Simulation summary

[EAM (force field)] Co2Ni2Cu (space group R3m): average volume per atom = 11.2 Å³/atom
[DFT-PBEsol] RuCuAl4 (space group P4/mmm): average volume per atom = 16.4 Å³/atom
[PBEsol+U] GeO4Si (space group Cmmm): average volume per atom = 8.8 Å³/atom
[PET-MAD-S 1.6 (machine-learned potential)] Si2GeSn (space group Pmm2): average volume per atom = 24.1 Å³/atom